According to GGA-PBE, monoclinic Ni4Pt3 [Cm] (spins alternating (010) planes) has a magnetic moment of 0.00 Bohr magnetons per atom. At the DFT-LDA level, orthorhombic MnTaB4 [Pmmm] shows a magnetic moment of 0.00 Bohr magnetons per atom. At the rSCAN level, tetragonal Ni3Pt2Co3 [P-4m2] (-0.8% biaxial strain in the (001) plane) shows a magnetic moment of 1.13 Bohr magnetons per atom. According to rVV10, orthorhombic Sn2NiCo [Pmm2] (+2.4% uniaxial strain along [100], other dimensions held) has a magnetic moment of 0.10 Bohr magnetons per atom. According to r²SCAN, Sr4VMn2O10 [I4/mmm] has a magnetic moment of 0.40 Bohr magnetons per atom. At the r²SCAN level, B2 MnPd [Pm-3m] (remark: not the ground state) shows a magnetic moment of 2.27 Bohr magnetons per atom. At the GGA-PBE level, L12 FePd3 shows a magnetic moment of 1.08 Bohr magnetons per atom. As measured, FePd3 (Pm-3m) has a saturation moment per atom of 1 μB (Cu3Au type, approximate value). At the GGA-PBE level, hexagonal CoTiGe [P-62m] (+2.4% biaxial strain in the (11-20) plane) shows a magnetic moment of 0.05 Bohr magnetons per atom.